DFT results

TaSbO$_{5}$ (space group Pmmm) | DFT-LDA (remark: doubtful: it includes the strain energy of another functional's geometry) | ΔE relative to the Pmma configuration: 17.12 meV atom⁻¹
W$_{2}$Mo$_{2}$Se$_{7}$Te (space group Pm), under biaxial strain of -0.75% in the (100) plane | GFN1-xTB (tight binding) (remark: doubtful: it relaxed to a cell whose proportions differ from the given one's by over 8%) | mean atomic volume: 19 Å3/atom